{"compound": "Al2Mo3N6(0001)", "space_group": "P6322, no. 182", "method": "r²SCAN", "surface formation energy [J m-2]": 2.73}
{"compound": "Si5O2N2", "space_group": "P21", "system": "(100) surface", "method": "r²SCAN", "surface formation energy [J m-2]": 1.59}
{"compound": "MoZn4In8Sn3P16", "space_group": "P-4m2", "system": "(100) surface", "method": "r²SCAN", "surface formation energy [J m-2]": 0.76}
{"compound": "Bi6Al5IrTe6O36(01-12)", "space_group": "P321, no. 150", "method": "r²SCAN", "surface formation energy [J m-2]": 0.98}
{"compound": "TlScS2", "space_group": "R-3m", "system": "(0001) surface", "method": "r²SCAN", "remark": "may be polar", "surface formation energy [J m-2]": 0.79}
{"compound": "PtZn3(111)", "space_group": "Pm-3n, no. 223", "method": "r²SCAN", "surface formation energy [J m-2]": 1.33}
{"compound": "Sc2MgN", "space_group": "P63/mmc", "system": "(0001) surface", "method": "r²SCAN", "surface formation energy [J m-2]": 1.07}
{"compound": "NdYB2N4(0001)", "space_group": "R32, no. 155", "method": "r²SCAN", "surface formation energy [J m-2]": 1.47}
{"compound": "KRuIr3As4", "space_group": "Pma2", "system": "(100) surface", "method": "r²SCAN", "surface formation energy [J m-2]": 0.17}
{"compound": "chalcopyrite ZnGeP2", "space_group": "I-42d", "system": "(001) surface", "method": "r²SCAN+rVV10", "surface formation energy [J m-2]": 1.15}
{"compound": "InAl4N5(10-2)", "space_group": "P21, no. 4", "method": "r²SCAN", "surface formation energy [J m-2]": 2.24}
{"compound": "ZnWN2", "space_group": "R3m", "system": "(10-14) surface", "method": "r²SCAN", "surface formation energy [J m-2]": 2.23}
{"compound": "SrCaLaCu2ZnSi3(13-2)", "space_group": "C2/m, no. 12", "method": "r²SCAN", "surface formation energy [J m-2]": 1.00}
{"compound": "BaSr16Zn7W8O48", "space_group": "P-1", "system": "(010) surface", "method": "r²SCAN", "remark": "perhaps lowered by a distortion", "surface formation energy [J m-2]": 0.99}
{"compound": "Ba3NTe(010)", "space_group": "Cmcm, no. 63", "method": "r²SCAN", "surface formation energy [J m-2]": 0.17}
{"compound": "LaNbO4(100)", "space_group": "P21/c, no. 14", "method": "r²SCAN", "surface formation energy [J m-2]": 0.88}